Computed values

InP, Co_In, 1 in 16 by optB88-vdW (remark: doubtful) => total spin moment per cell 2.086 Bohr magnetons
HfTaW2Si2 in No. 42, neutral Va_Hf, 36-atom cell by LDA => electronic density of states near the Fermi level (within about 0.4 eV) 0.670 states/eV per atom
W2NiB2 in No. 71, (010) surface, 9.1 Å film by MACE-MPA-0 (machine-learned potential) => E_surf 3.44 J/m2
NaCdSbS3 in No. 15, (001) surface, 16.5 Å film by HSE06 => calculated E_gap 2.89 eV
CaZnIn4, (110) slab, about 13 Å thick (on the ordered crystal's own axes), with Mg for the outermost Ca by GAM => workfunction 3.89 eV
Mg3Sc2Au2Zn in P-4m2, Hg substituting for Zn, 1 in 4 by rVV10 => substitution energy 0.01 eV
RhSeI in No. 11 by SG4 => calculated E_gap 0.68 eV
ordered MoSSe0.5Te0.5 in No. 156, neutral Va_S (site 2 of 2), 24-atom cell by r²SCAN+D3(BJ) => mean radial shift ⟨Δr⟩ of the defect's first neighbours (negative if inward) -0.016 Å, maximum host-atom displacement 0.054 Å
Na2AgAsS4 in No. 82, neutral As_i, 32-atom cell, from the pure elements by MACE-MPA-0 (machine-learned potential) => energy of formation 0.98 eV
Mn6Fe4CoGe in No. 38 by optPBE-vdW (remark: doubtful: it includes the strain energy of another functional's geometry) => formation energy per atom 0.07 eV/atom
InSO3H in P-1 by r2SCAN => formation energy per atom -1.08 eV/atom
PtPd5 in No. 187, (11-20) surface, 6.8 Å film by PBEsol => electronic density of states near the Fermi level (within about 0.2 eV) 2.078 states/eV per atom
Rh2NiZn3 in P-3m1, (10-10) surface, 3.6 Å film by HSE12s (remark: doubtful: it includes the strain energy of another functional's geometry) => E_surf 1.93 J/m2
La2FeCoCGe2 in No. 8, (010) surface, 6.0 Å film by PBEsol => electronic density of states near the Fermi level (within about 0.2 eV) 0.877 states/eV per atom
Ti2Co in No. 227, Nb_Ti (6-fold site), 1 in 16 by PBEsol => substitution energy 0.54 eV
Ti2InN in P63/mmc, Ta substituting for Ti, 1 in 16 by PBEsol => electronic density of states near the Fermi level (within about 0.4 eV) 0.519 states/eV per atom
TaVMn2Ir2Al2 in P-4m2, neutral Ir-on-V antisite, 32-atom cell by r2SCAN => mean radial shift ⟨Δr⟩ of the defect's first neighbours (negative if inward) 0.028 Å, maximum host-atom displacement 0.068 Å
WRh8 in I4/mmm, (100) surface, 8.1 Å film by PBEsol => electronic density of states near the Fermi level (within about 0.2 eV) 1.170 states/eV per atom
Cs2BiF6 in No. 225, (111) surface, 10.7 Å film by HSE06 => workfunction 5.79 eV
magnetite (Fe3O4) in Fd-3m, Re substituting for Fe (6-fold site), 16.7% Re by LDA+SOC (remark: doubtful) => electronic density of states near the Fermi level (within about 0.4 eV) 0.887 states/eV per atom, total spin moment per cell 19.06 Bohr magnetons, largest atomic spin magnetic moment 3.535 Bohr magnetons, maximum magnitude of the site-projected orbital moment 0.108 Bohr magnetons
Pd8CuIn2 in No. 12, (100) surface, 13.3 Å film by HSE06 => workfunction 4.36 eV
K2TeCl4I2 in No. 139 by RS-DDH => strong optical absorption onset E_onset at 10 μm⁻¹ 3.615 eV, optical reflectivity at a wavelength of 589 nm 13.11 %, refractive index at 589 nm 2.135, 589 nm extinction coefficient 0.000, refractive index at 193 nm 1.479, 193 nm extinction coefficient 0.887
Ni6Cu5Al in No. 71 by EAM (force field) => volume per atom 11.6 Å3/atom
Na3Sr3La3O2F16 in No. 1, far pair by HISS (remark: doubtful) => calculated max. energy gap near E_F 4.849 eV